Computed values

With PBEsol on HSE06 geometries, we obtain for an yttrium atom occupying a hafnium lattice site complexed with interstitial lithium in monoclinic hafnium(IV) oxide (charge +1, spin 1/2, about C1 symmetry, nucleus: Hf with 7 O at 2.04 to 2.20 Å, 2.1 Å from the atom with the most spin) (remark: a lower, rearranged state exists; the isotropic part lacks core polarization) an isotropic ¹⁷⁷Hf hyperfine coupling a of -13.7 MHz and an axial ¹⁷⁷Hf hyperfine coupling b (A∥ = a + 2b) of -0.36 MHz.